First-principles data

| formula | space group | case | functional | atomic volume [A^3/atom] |
|---|---|---|---|---|
| ScGaO3 | Cm | -2.4% biaxial strain in the (010) plane | r2SCAN+D3(BJ) | 10.7 |
| ordered Ta$_{0.5}$Nb$_{0.5}$Co$_{3}$ | P4/mmm | ε_[001] = +1.5%, uniaxial | SevenNet-0 (machine-learned potential) | 12.1 |